DFT results

Calculations on CeY3S6 (P21/m) with DFT-r2SCAN yield a theoretical E_g (direct) of 0.53 eV.
With DFT-r2SCAN, we obtain for Pd(BF4)F3 (P3m1) a theoretical E_g (direct) of 1.95 eV.